Crystal & Space group & Case & Theory & Remark & Defect formation energy at mid-gap [eV] \\
\hline
Ca$_{3}$Ge$_{4}$ & P6$_{3}$/m & hydrogen interstitial defect, optimal growth conditions for forming the defect & r2SCAN with HSE06 band edges & further charges may be stable & 0.98 \\
RbTmO$_{2}$ & R$\bar{3}$m & fluorine-for-oxygen substitution, optimal growth conditions for forming the defect & r2SCAN with HSE06 band edges & further charges may be stable & 0.17 \\
AgZn$_{2}$InS$_{4}$ & I$\bar{4}$2m & zinc-on-silver antisite defect, optimal growth conditions for forming the defect & r2SCAN with HSE06 band edges & - & 0.02 \\
chalcopyrite ZnSiSb$_{2}$ & - & silicon interstitial, optimal growth conditions for forming the defect & r2SCAN+rVV10 with HSE06 band edges & - & 3.25 \\